Calculated properties

At the DFT (PBEsol) level, MgC₂ in P4₂/mnm, tetragonal ((001) biaxial strain, ε = -0.8%) shows a theoretical smallest direct gap of 2.708 eV. According to SCAN+rVV10, C₁₀H₂₄Cu₂N₄O₈ in P1̄, triclinic (at a pressure of 1 GPa) (remark: not the ground state) has a theoretical band gap of 1.44 eV. According to CHGNet 0.3.0+D3(BJ) (machine-learned potential), YAuO2 in P63/mmc (+1% biaxial strain in the (0001) plane, other dimensions held) has an energy relative to the unstrained cell of 1.640 meV/atom and a mean in-plane stress, positive in tension of 1.644 GPa. According to PET-OMat-S+D3(BJ) (machine-learned potential), ordered In₀.₇₅Ga₀.₂₅Se in P3m1, trigonal (under uniaxial strain of -1.6% in the [112̄0] direction) has a volume of 27.8 Å³/atom.